First-principles data

DFT-r2SCAN predicts that the (11$\bar{2}$0) face of ordered Mg$_{0.5}$Hg$_{0.5}$S$_{0.75}$Se$_{0.25}$ (R3m) (8.4 Å thick) has a calculated band gap of 2.00 eV.

DFT-PBE predicts that the (10$\bar{1}$0) face of GaSc$_2$N$_3$ (P$\bar{3}$m1) (10.9 Å thick) has a mean distance to the nearest neighbour of 2.064 Å, a distance between the film's outermost nuclei of 9.827 Å and a shortest distance between two atoms of 1.909 Å.

PBE+D3(BJ) gives Mo2S2SeTe (P3m1) a lattice constant a of 3.258 Å and a lattice constant c of 12.61 Å.

DFT-r2SCAN predicts that the (11-20) surface of Al2SbP (R3m) (8.2 Å film) has an electron affinity of 4.24 eV.

DFT (LDA) gives the point defect He$_{\mathrm{i}}^{0}$ in cristobalite SiO$_2$ (P4$_1$2$_1$2) (24-atom cell, Si-rich growth conditions) (remark: doubtful: it includes the strain energy of another functional's geometry) a defect formation energy of 0.08 eV.

DFT-r2SCAN predicts that the point defect In$_{\mathrm{Sn}}$ (site 1 of 6) in AuCuSn$_2$ (P3m1) (doped with 16.7% indium) has a lattice constant a of 4.236 Å, a lattice constant c of 15.91 Å, a mean distance from the doped site to its 6 nearest neighbours of 2.736 Å and a change in volume per atom of -0.716 %.

PBE+D3(BJ) gives the point defect Pb$_{\mathrm{Te}}^{0}$ (site 4 of 4) in kochkarite (PbBi$_4$Te$_7$) (P$\bar{3}$m1) (cell size N$_{atoms}$ = 36) a mean outward shift of the defect site's first shell of neighbours of 0.001 Å and a largest shift of a host atom of 0.056 Å.

HSE06@PBE predicts that ordered In$_{0.5}$Ga$_{0.5}$Se$_{0.5}$Te$_{0.5}$ (R3m) has a calculated smallest direct gap of 1.054 eV.

rev-vdW-DF2 gives PbGePBr (Pmn2$_1$) a calculated smallest direct gap of 1.017 eV.

DFT-PBE predicts that K2NiF4-type Sr$_2$MnO$_4$ has a lattice constant a of 3.808 Å and a lattice constant c of 12.60 Å. As measured, it has a = 3.79, c = 12.43 Å (K2MgF4 type).

DFT-PBE predicts that the (001) face of TiAl$_2$ (I4$_1$/amd) (12.2 Å thick) has a surface energy of 1.58 J/m².

DFT-r2SCAN predicts that the point defect Al$_{\mathrm{Si}}$ (site 4 of 9) in ordered Ge$_{0.1}$Si$_{0.9}$ (R3m) (substitution level 1/36) (remark: doubtful) has a net spin moment of the cell of 0.481 μB and a largest spin moment on one atom of 0.032 μB.